Calculations on Sn on W's site in 2H-WS2 (space group P63/mmc) with DD-RSH-CAM yield a (-1/-2) charge transition level above the VBM of 1.08 eV and a (-1/-2) charge transition level below the CBM of 0.54 eV.
With rev-vdW-DF2, we obtain for Cu(CH3C(O)CHC(CH2)O)(P(CH3)3) adsorbed on Cu(111) a shortest bond between an Cu atom of the adsorbate and an Cu atom of the surface of 2.42 Å, a minimum bond length from adsorbed-species carbon to surface copper of 2.08 Å, a minimum bond length from adsorbed-species oxygen to surface copper of 2.08 Å, a r_max(C–C), adsorbate-internal bonds of 1.51 Å, a longest intra-adsorbate Cu-O bond length of 2.23 Å and a longest intra-adsorbate C-O bond length of 1.31 Å.
With PBEsol + Boltzmann transport with a constant mean free path, we obtain for yttrium tungsten carbide (YWC2) (space group Pnma) (r²SCAN geometry, b < a < c setting) (remark: the same calculation in r2SCAN missed its lab check; the mean Hall coefficient's sign depends on the scattering that is assumed; so anisotropic that a polycrystal's value can lie far from the mean) an ordinary low-field Hall coefficient RH for B ∥ a at 295 K (negative for electrons) of 0.679 ×10⁻¹⁰ m³/C, a normal Hall coefficient at 295 K (low field along b, negative for n-type conduction) of -11.8 ×10⁻¹⁰ m³/C, a RH (ordinary, B → 0, B ∥ c, T = 295 K, negative if electron-like) of 6.19 ×10⁻¹⁰ m³/C and a directionally averaged low-field Hall coefficient R0 at T = 295 K of -1.65 ×10⁻¹⁰ m³/C.
Calculations on polar orthorhombic (Pca21) HfO2 with Si on 6.25% of the cation sites and uncompensated vacancies on 3.12% of the O sites (stress-free, one quasi-random Hf30Si2O62 cell, single domain, axis 1 the long one and 3 along the polarization as counted from fluorite) with DFT-LDA (remark: not checked against measurements) yield a piezoelectric strain coefficient d33 of -4.0 pm/V, a piezoelectric strain coefficient d31 of -0.7 pm/V, a piezoelectric strain coefficient d32 of -0.6 pm/V, a piezoelectric strain coefficient d15 of -0.9 pm/V, a piezoelectric strain coefficient d24 of 9.3 pm/V and a thin-film piezoelectric coefficient d33,f along c, substrate-clamped of -4.53 pm/V.
Calculations on [MoO3(C2H4NO2)2]2- (solvent: water) (distorted octahedral, singlet, ligand bound by 2 amine N and 1 carboxyl O; ligand, in any protonation state: glycinate) with ωB97M-V/SMD//B3LYP-D4 with no outer waters yield an IAO charge on Mo of 1.76 e, a mean intrinsic atomic orbital charge per glycinate ligand of -0.69 e, a ⟨q_IAO(O_oxo)⟩ of -0.80 e and a charge of the most positive hydrogen atom in the intrinsic atomic orbital basis of 0.333 e.
Calculations on SnO2 (tetragonal, P42/mnm) with 3.12% Zr occupancy of the Sn site (8.6×10²⁰ cm⁻³) (neutral dopants in a periodic supercell, undoped r2SCAN lattice parameters, without SOC) with HSE06 on r²SCAN geometries (remark: not checked against measurements) yield a mean energy of the lowest Zr d level in the conduction band (above the valence band edge) of 5.79 eV, a bottom of the lowest Zr d level in the conduction band (above the valence band edge) of 5.62 eV, a top of the lowest Zr d level in the conduction band (above the valence band edge) of 5.96 eV, a filling of the lowest Zr d level in the conduction band of 0.0 % and a share on Zr of the lowest Zr d level in the conduction band of 48 %.
Calculations on the sublimation Ga2(dmae)2Cl4(s) → Ga2(dmae)2Cl4(g) (molecular solid crystallizing in P21/c, primitive cell containing 2 formula units) with r²SCAN+rVV10//rev-vdW-DF2 (remark: the same calculation in rev-vdW-DF2 missed its lab check on differences between like compounds) yield an E_sub (no ZPE or thermal corrections) of 151.2 kJ mol⁻¹ and a ΔH_subl at T = 298 K of 146.1 kJ mol⁻¹.
With optB88-vdW//rev-vdW-DF2, we obtain for a (1 1 0)-oriented tantalum trialuminide surface (space group I4/mmm) (outer planes as cut: AlTa/Al2/AlTa/Al2 at depths of 0.0/1.4/2.7/4.1 Å, axes: 3.8 × 3.8 × 8.6 Å) (remark: not checked against measurements) an E_vac − EF of 4.50 eV. In experiments on Al3Ta (phase not stated), the work function is 3 eV (1500 K, approximate).
With r²SCAN, we obtain for N on O's site in β-Ga2O3 (space group C2/m) (charge -1, on the O site with 4 Ga at 1.87 to 2.07 Å, atom: O with 4 Ga at 1.84 to 2.15 Å, 2.7 Å from the defect) a ground-state Bader charge of O of -1.32 e and a shift in the QTAIM atomic charge of O from its value in the defect-free crystal of -0.01 e.
Calculations on a Zn atom (neighbours O at 1.92, 2.09 and 2.13 Å; H at 1.54 Å; nearest metal Zn at 3.04 Å; 1.54 Å from the defect) at an O vacancy holding one H (charge -1; as H on metal; the missing O was bonded to 1 In, 2 Ga and 1 Zn; nearest metals Ga at 1.3 Å, In at 1.7 Å, Zn at 2.7 Å, Ga at 3.1 Å and Zn at 3.3 Å) in a-In–Ga–Zn–O with cation ratio In:Ga:Zn = 2:1:3 with HSE06 ΔSCF on r²SCAN geometries (remark: not checked against measurements; a learned potential made the glass; metals trap two of the electrons, and in HSE06 such forms are almost never as stable as charge +1; without the cell's charged background, about 0.2 eV higher per unit of positive charge) yield a Zn 2p core-level shift (CLS) from the mean Zn binding energy in the pristine film of -0.14 eV.
Calculations on La dopant on the Zr site at the 180° (010) domain wall in orthorhombic Pca2_1 ZrO2 (sign-flipped tetragonal distortion, zero polar-layer shift, Pbca-like at the wall, q = -1, defect at x = 0, y = 0, z = 0 of the nonpolar parent cell, areal density 1/(54 Å²) on the wall, wall migration with oxygen passing through the plane of cations) with PBEsol on r²SCAN+rVV10 geometries (remark: not checked against measurements) yield an Eb of the pristine domain wall (same wall area) of 0.650 eV.
Calculations on polar o-HfO2 with 37.5% of the cations replaced by Ce (0 GPa, one Hf20Ce12O64 quasirandom supercell, lowest of the unconstrained ferroelectric switching paths found, 32 formula units) with r²SCAN+rVV10 (remark: not checked against measurements; the polar phase is strongly distorted) yield a ferroelectric switching energy barrier of 0.3 meV per formula unit.
Calculations on a Si atom (bonded to 3 Si at 2.38 to 2.40 Å; 0.0 Å from the defect's centre; 0.6 Å into the Si from the interface) at a Si dangling bond (backed by three Si) (charge -1; 0.6 Å into the Si from the interface) in a stack of SiO2 on Si(001) (model 3) with HSE06 ΔSCF (remark: atoms' shifts narrowly missed their lab check; one small model of the interface; the frozen core made Si's shifts 12% too large in test molecules) yield a Si 2p core-level shift relative to the mean binding energy inside defect-free Si of -1.42 eV.
With r²SCAN+rVV10, we obtain for HfCl4 adsorbed on a full inhibitor layer of trichloro(propyl)silane (bound by Si(nPr)Cl3 → SiC3H7Cl* + 2 Cl*; 1.3 per nm²), less one molecule per cell, on clean ruthenium (0001) surface (A = 1.57 nm² per cell) (remark: not checked against measurements) an adsorption energy of the intact molecule, negative when bound of -3.00 eV.
With B3LYP-D4/C-PCM, we obtain for the third transition state in the aqueous cleavage of the Si-Si bond of SiH(OH)-SiH2 in the ring SiH(OH)(SiH2)3 (a cluster model of amorphous silicon) by OH⁻ (3 further explicit waters, etchant at 1 mol/L, associative path; at this point: 2 H transfers) a r(Si–Si_leaving) of 4.762 Å and an imag. freq. (abs. value) of 1426 cm^-1.
Calculations on AlHCl2(ads) → AlHCl(ads) + Cl(ads) on Al-terminated γ-TiAl(110) with rev-vdW-DF2 (remark: this method missed its lab check) yield an activation barrier relative to the adsorbed reactant of 0.38 eV and an ETS − E(gas-phase reactant) of -1.58 eV.
Calculations on F_O in amorphous In-Zn oxide (In:Zn = 2:1) (at an O site with original bond lengths of 2.09, 2.22 and 2.25 Å (In–O) and 2.47 Å (Zn–O)) with r²SCAN (remark: a learned potential made the glass; not checked against measurements; one site in one model; includes a lasting rearrangement of the glass) yield an O vacancy filling energy relative to ½F2 (q = 0 empty, q = +1 filled, EF at the CBM, negative if exothermic) of -4.91 eV and an O vacancy filling energy relative to ½F2 (q = +2 empty, q = +1 filled, EF at the CBM, negative if exothermic) of -3.08 eV.
Calculations on the reaction Ru(tmm)(CO)3 → C7H5O3Ru* + H* (by C-H scission, and then H2O leaves to the gas; Ru(tmm)(CO)3 = tricarbonyl(trimethylenemethane)ruthenium) at a full inhibitor layer of acetylacetone (enol) (bound by Hacac + OH* → C5H7O2* + H2O; 2.8 per nm²), less one molecule per cell, on (0001) surface of wurtzite CoO bearing 5.7 bridging OH groups per square nanometre, representing cobalt native oxide (10 Pa gas pressure, 1.40 nm² cell) with transition-state theory on rev-vdW-DF2//r²SCAN+rVV10 (remark: not checked against measurements; an unconfirmed saddle; other bonds change too; this method nearly closes the oxide's gap; with estimated vibrations) yield a common logarithm of the net per-site reaction rate in s⁻¹ at 150 °C, competition from other reactions ignored of -5.5, a common logarithm of the net per-site reaction rate in s⁻¹ at 250 °C, competition from other reactions ignored of -3.9 and a common logarithm of the net per-site reaction rate in s⁻¹ at 350 °C, competition from other reactions ignored of -2.9.
Calculations on an In atom (with a share of the trapped electrons; neighbours O at 2.20, 2.22 and 2.24 Å; nearest metal Zn at 2.96 Å; 3.88 Å from the defect) at interstitial H (charge -1; as a hydroxyl; nearest metals Zn at 2.3 Å, Ga at 2.3 Å, In at 2.5 Å, Ga at 2.8 Å and In at 2.8 Å) in InGaZnO4 (amorphous, quench rate = 3 K/ps) with r²SCAN (remark: not checked against measurements; a learned potential made the glass; it may ionize in a larger cell; metals trap two of the electrons, and in HSE06 such forms are almost never as stable as charge +1; without the cell's charged background, about 0.2 eV higher per unit of positive charge; with the core hole its sign may differ) yield an initial-state In 1s core-level binding energy shift relative to the In average in the defect-free film of 0.19 eV and an In 1s BE shift (initial state only, same atom, defective minus pristine) of -0.27 eV.
Calculations on the V_Si–V_Ge complex in zincblende GeSi (space group F-43m) (an ordered alloy, charge -3, spin 1/2, about C1 symmetry, nucleus: Si with 3 Ge at 2.48 to 2.60 Å and 1 Si at 2.80 Å, 4.29 Å from the atom with the most spin) with DD-PBE0 on HSE06 geometries (remark: sensitive to the k-mesh) yield a net unpaired spin inside the atomic Voronoi polyhedron of 0.000 electrons.
Calculations on the gas-phase dissociative ionization e⁻ + Mo(CO)4(PMe3) → Mo(CO)3(PMe3)⁺ + CO + 2 e⁻ with ωB97M-V//ωB97X-D3(BJ) (remark: not checked against measurements; far from the other functionals) yield a thermochemical reaction threshold ΔE(0 K) of 8.35 eV.
With CCSD(T)//PBE0-D3(BJ), we obtain for the gas-phase reaction Si(OMe)4 + HF → SiF(OMe)3 + MeOH (remark: not checked against measurements) a reaction enthalpy change, ΔH_rxn (298 K) of -34.6 kJ mol⁻¹.
With r²SCAN+rVV10, we obtain for BaTiO3 (perovskite, 8 f.u.) with 1 Sc-for-Ti and 1 Ta-for-Ti substitutions (most stable configuration found, cell and ions fully relaxed, Cm symmetry) (remark: not checked against measurements) a VBM O fraction of 0.99, a CBM Ti fraction of 0.78, a CBM Ta fraction of 0.14 and a CBM O fraction of 0.07.
Calculations on Ru_6/TiC(100) (clean surface) (no reaction with the surface) with GGA-PBEsol (remark: the same calculation in r2SCAN+rVV10 missed its lab check) yield an energy of the heaped or upright form less the flat-lying form of 2.21 eV.